compound; space group; expt.; theory; remark; result
TbFe4As3; C2/m; -; r²SCAN; 4f moments left out; "largest atomic moment 3.11 μB; magnetisation 0.00 T; size of the spin polarisation at Fermi level 0.00 %; lead of parallel spins over the best other order -10 meV per magnetic atom"
MnPtAl; P63/mmc; -; r²SCAN; -; "largest atomic moment 3.96 μB; magnetisation 1.05 T; size of the spin polarisation at Fermi level 1 %; lead of parallel spins over the best other order 5 meV per magnetic atom"
CaVO(AsO4); P21; -; r²SCAN; the magnetic order is undecided; "largest atomic moment 1.50 μB; magnetisation 0.24 T; lead of parallel spins over the best other order 0.0 meV per magnetic atom"
Co3Cu; Pm-3m; -; r²SCAN; -; "largest atomic moment 1.98 μB; magnetisation 1.51 T; size of the spin polarisation at Fermi level 72 %; lead of parallel spins over the best other order 164 meV per magnetic atom"
FeIr; Pm-3m; -; r²SCAN; -; "largest atomic moment 3.35 μB; magnetisation 0.00 T; size of the spin polarisation at Fermi level 0.00 %; lead of parallel spins over the best other order -137 meV per magnetic atom"
Ru2WO6; Pna21; -; r²SCAN+U; -; "largest atomic moment 0.62 μB; magnetisation 0.00 T; lead of parallel spins over the best other order -21 meV per magnetic atom"
Gd7ScW12O48; R3; -; HSE06; the magnetic order is undecided; "largest atomic moment 6.87 μB; magnetisation 0.05 T; lead of parallel spins over the best other order 0.0 meV per magnetic atom"
CrO2; P-31m; CrO2 (P42/mnm): saturation magnetisation = 0.647 T (298 K); r²SCAN+U; -; "largest atomic moment 2.16 μB; magnetisation 0.83 T; size of the spin polarisation at Fermi level 100 %; lead of parallel spins over the best other order 69 meV per magnetic atom"
MgHfCo4; F-43m; -; r²SCAN; -; "largest atomic moment 1.64 μB; magnetisation 0.79 T; size of the spin polarisation at Fermi level 61 %; lead of parallel spins over the best other order 62 meV per magnetic atom"
VWCl6; P-31m; -; r²SCAN+U+rVV10; -; "largest atomic moment 1.91 μB; magnetisation 0.00 T; lead of parallel spins over the best other order -9 meV per magnetic atom"
YCrGeO5; Pbam; -; r²SCAN+U; -; "largest atomic moment 2.37 μB; magnetisation 0.00 T; lead of parallel spins over the best other order -38 meV per magnetic atom"
LiVS2; R3m; -; r²SCAN; -; "largest atomic moment 1.24 μB; magnetisation 0.00 T; lead of parallel spins over the best other order -83 meV per magnetic atom"
MgW4O12; P1; -; r²SCAN+U; -; "largest atomic moment 0.39 μB; magnetisation 0.00 T; lead of parallel spins over the best other order -7 meV per magnetic atom"
CeB; Cmcm; -; r²SCAN+rVV10; -; "largest atomic moment 0.84 μB; magnetisation 0.00 T; size of the spin polarisation at Fermi level 0.00 %; lead of parallel spins over the best other order -13.7 meV per magnetic atom"
LaO2; I4/mmm; -; r²SCAN; -; "largest atomic moment 0.51 μB; magnetisation 0.24 T; size of the spin polarisation at Fermi level 100 %; lead of parallel spins over the best other order 7 meV per magnetic atom"
Ce2O2Se; Pnnm; -; r²SCAN; -; "largest atomic moment 0.91 μB; magnetisation 0.23 T; lead of parallel spins over the best other order 3 meV per magnetic atom"